Task: estimate the PBEsol at r²SCAN's lattice result for F on C's site next to Ge on Si's site in 4H-SiC (P63mc) (4H polytype, charge -1, C1 symmetry).
Answer: F–Si bond length at the defect 1.659 Å